Computed values

compound & case & functional & remark & Bader partial charge on the reacting Ti atom in the transition-state structure [e] & Bader partial charge on the reacting S atom in the transition-state structure [e] & Bader partial charge on the reacting W atom in the transition-state structure [e] & Bader partial charge on the reacting F atom in the transition-state structure [e] \\
\hline
pristine TiN(100) & reaction [C4H9S]* + WF6 → F* + [C4H9S]WF5 at a full inhibitor layer of butanethiol (bound by BuSH → C4H9S* + ½ H2; 5.6 per nm²), less one molecule per cell,, 1.78 nm² cell & r2SCAN+rVV10 & an unconfirmed saddle; the reference layer relaxed to a lower form & 1.96 & -0.53 & 2.89 & -0.75 \\